Computed values

Within HSE06, the •Si≡O3 defect near the interface of SiO2 on Si-strained Si0.75Ge0.25(001) (3.6 Å into the amorphous SiO2 from interface 2, total charge 0, reaction: Si-Cl + H2O → Si-OH + HCl) (remark: one path at one site in one model; the reactants have a lower arrangement; not checked against measurements) is found to have a forward activation energy of 1.10 eV and an energy difference between final and initial states, E_f − Ei of -0.24 eV.
Within HISS, a Si dangling bond (backed by two C and one N) near the interface of nitrided SiO2 on 4H-SiC(11-20) (0.6 Å into the 4H-SiC from interface 1, total charge 0, reaction: Si• + H2O → Si-OH + H) (remark: one path at one site in one model; an end point may not be fully relaxed; more than one step, with one saddle converged; not checked against measurements) is found to have a forward activation energy of 1.02 eV and an energy of the transition state relative to the final state of 1.00 eV.
a Si dangling bond back-bonded to three O atoms near the SiO2/Si(001) interface (3.1 Å into the amorphous SiO2 from interface 1, total charge 0, reaction: Si• + H2 → Si-H + H) was studied in HISS (remark: one path at one site in one model; the same calculation in HSE06 missed its lab check), where its forward activation energy equals 0.48 eV.
Within HSE06, near-interface V_O in a HfO2/SiO2/Si(001) heterostructure (2.1 Å into the amorphous SiO2 from interface 3, the second interface of SiO2 with HfO2, total charge 0, reaction: Si-Si + H2 → Si-H + H-Si) (remark: one path at one site in one model; may include a change elsewhere in the stack; not checked against measurements) is found to have a forward activation energy of 1.91 eV, an energy of the transition state relative to the final state of 3.49 eV and an energy difference between final and initial states, E_f − Ei of -1.58 eV.
Within HISS, a regular O atom near the interface of amorphous SiO2 on amorphous InGaZnO4 (3.1 Å into the amorphous InGaZnO4 from interface 2, total charge +1, reaction: O-H → H on another O, sought towards the channel's middle) (remark: one path at one site in one model; the reactants have a lower arrangement; not checked against measurements) is found to have a forward activation energy of 0.16 eV and an energy difference between final and initial states, E_f − Ei of 0.00 eV.
Within LC-ωPBE, an N dangling bond (backed by two Si) near the interface of Si3N4 on the polar faces of GaN (2.4 Å into the amorphous Si3N4 from interface 2, the N face, (000-1), of GaN against Si3N4, total charge 0, reaction: N• + H2 → N-H + H) (remark: one path at one site in one model; the released atom ends up bonded, not free; not checked against measurements) is found to have a forward activation energy of 1.03 eV.